With r²SCAN, we obtain for the (0001) surface of BaCe2Ir5 [R-3m] (another cut) a γ<sub>surf</sub> of 0.15 J/m2.
With r²SCAN, we obtain for Co₅ZnGeSi [Pmmn] an average volume per atom of 11.1 Å3/atom.
With r²SCAN, we obtain for Chevrel phase CdMo<sub>6</sub>S<sub>8</sub> an average volume per atom of 18.5 Å3/atom.
With r²SCAN, we obtain for Ti<sub>8</sub>Mn<sub>2</sub>Fe<sub>3</sub>Ir<sub>3</sub>Pb<sub>2</sub> [I4/mmm] a modulus of rigidity of 41 GPa and a Young's modulus of 110 GPa.
Calculations on ThP2O7 [Cmcm] with HSE06 yield a calculated E<sub>g</sub> of 7.27 eV.
Calculations on CuInI<sub>4</sub> [I-4] with HSE06 yield a magnetic moment per atom of 0.00 μB per atom.
Calculations on Y<sub>3</sub>MgN<sub>3</sub> [P4/mmm] with r²SCAN yield a volumetric mass density of 5.01 g/cm^3, a cohesive energy per atom of 5.66 eV atom⁻¹ and an electronic density of states at the Fermi level N(E<sub>F</sub>) of 0.115 per eV per atom.
With r²SCAN, we obtain for OsSi2P4 [P1] a lowest energy change on exchanging the positions of two dissimilar atoms of 3.06 eV.